Crystal  Symmetry  Functional  Result
ordered Hf<sub>0.75</sub>Zr<sub>0.25</sub>O<sub>2</sub>  Pmm2  r2SCAN+rVV10  computed bandgap energy 4.99 eV
GaAl<sub>2</sub>PAs<sub>2</sub>  I-4m2  DFT (r2SCAN)  electron effective mass 0.34 m0